Computed values

Compound  Symmetry  Case  Theory  Remark  Result  lab value
Ti4Al3  P6/mmm  +4.5% shear strain between [1-100] and [0001]  MACE-MPA-0 (machine-learned potential)  without LO-TO splitting  highest zone-center phonon frequency 413 cm⁻¹  -
Ca2Fe4B4ON  Cmmm  -  BEEF-vdW  -  formation energy -0.65 eV per atom  -
CaAg2Se2  P-3m1  -  MACE-MPA-0 (machine-learned potential)  -  formation energy -0.86 eV per atom  -
Ti3Fe2In  P4/mmm  -  DFT (r2SCAN)  -  density of states within about 0.4 eV of the Fermi level 0.591 states/eV per atom; highest zone-centre vibration of the computed cell 346.3 cm⁻¹  -
Cs3CuF6  P-1  -  HISS  -  largest spin moment on one atom 1.354 μB  -
NbTa2Mo  F-43m  -  hybrid DFT (HSE06)  -  density of states within about 0.2 eV of the Fermi level 0.924 states/eV per atom; mean Fermi velocity 6.723 10⁵ m/s  -
zinc-blende beryllium sulfide  -  +1% uniaxial strain parallel to [001]  hybrid DFT (HSE06)  -  computed band gap 4.11 eV  unstrained BeS (F-43m): band gap = 5.5 eV
CuAg2Al  I4/mmm  cell parameters taken from CuAg2In  hybrid DFT (HSE06)  without LO-TO splitting  highest zone-center phonon frequency 173 cm⁻¹  -
BaSrTe2  R-3m  -1.5% uniaxial strain parallel to [11-20]  DFT (r2SCAN)  -  lattice constant c 23.99 Å; density 4.918 g/cm³; mean distance to the nearest neighbour 3.400 Å; shortest distance from Ba to its first shell of neighbours 3.492 Å; longest distance from Ba to its first shell of neighbours 3.504 Å; mean transverse strain 0.431 %  -
PbCd3SSe3  Pmm2  -  DFT-PBEsol  -  mean electron effective mass 0.47 electron masses  -
KBe4As3  P4/mmm  -  DFT (r2SCAN)  -  hole mass (harmonic mean over directions) 0.285 m_e  -
WMo3Se8  P-6m2  +1.5% uniaxial strain parallel to [11-20]  PET-OMAD-S+D3(BJ) (machine-learned potential)  without LO-TO splitting  highest zone-center phonon frequency 355 cm⁻¹  -
Co10TiAl  Imm2  -  GAM  doubtful  volume 11.6 Å³ per atom  -
InCu4Sn  F-43m  -  hybrid DFT (HSE06)  -  formation energy -0.03 eV per atom  -
ScMoN3  Pmc21  -  DFT (r2SCAN)  without LO-TO splitting  highest zone-center phonon frequency 914 cm⁻¹  -
titanium orthosilicate  I-4m2  -  DFT (r2SCAN)  without LO-TO splitting  highest zone-center phonon frequency 810 cm⁻¹  -
LuScSe2  R3m  -  DFT-PBEsol  -  lowest optical phonon at the zone centre (negative if imaginary) 128.7 cm⁻¹; resistivity from phonons at 300 K (in the basal plane) 37.79 μΩ cm; resistivity from phonons at 300 K (along c) 64.63 μΩ cm; electron-phonon coupling constant λ 0.178; electrons' mean free path at 300 K 9.517 nm  -
Ca2Hf3O8  C2/m  +0.75% shear strain between [100] and [010]  DFT (r2SCAN)  -  lowest optical phonon at the zone centre (negative if imaginary) 88.39 cm⁻¹; mean electronic relative permittivity 3.600; long-wavelength refractive index (mean over directions) 1.897  -
HfZrTi2Ni4Ge4  Pm  -  HISS  -  hole mass (harmonic mean over directions) 0.533 m_e; shear modulus (Hill average) 97.46 GPa; Young's modulus (Hill average) 244.9 GPa; highest zone-centre vibration of the computed cell 307.6 cm⁻¹; energy of mixing from HfTiNi2Ge2 and ZrTiNi2Ge2 in the R3m structure 0.099 meV/atom; Poisson's ratio (Hill average) 0.256  -
La2Ag2O5  C2/m  -  DFT (r2SCAN)  -  shortest distance from La to its first shell of neighbours 2.384 Å; longest distance from La to its first shell of neighbours 2.795 Å  -
Pb3As4  P-43m  -  PET-OMat-S (machine-learned potential)  -  longitudinal speed of sound in a polycrystal 2.627 km/s; transverse speed of sound in a polycrystal 1.619 km/s; elastic Debye temperature 169.3 K  -
Ni4LiSb  C2/m  -  DFT (r2SCAN)  -  mean distance from the Li site to its 12 nearest neighbours 2.600 Å  -
MgZnTe2  P-4m2  +0.5% (100) biaxial strain  DFT (r2SCAN)  -  volume 31.3 Å³ per atom  -
half-Heusler TiPdSn  F-43m  -  PET-OMAD-S (machine-learned potential)  -  formation energy -0.62 eV per atom  -